{"formula": "the gas-phase ligand exchange Cu(acac)2 + BCl3 → Cu(acac)Cl + BCl2OC(CH3)(CHC(CH3)(O))", "case": "acac: acetylacetonate", "xc": "ωB97X-D3(BJ)", "Cu-Cl distance (new bond in the first product) [Å]": 2.11, "Cu-Cl Mayer bond order (new bond in the first product)": 1.03, "Hirshfeld charge on the Cu in the first product [e]": 0.61, "B-O distance (new bond in the second product) [Å]": 1.50, "B-O Mayer bond order (new bond in the second product)": 1.82, "Hirshfeld charge on the B in the second product [e]": 0.14}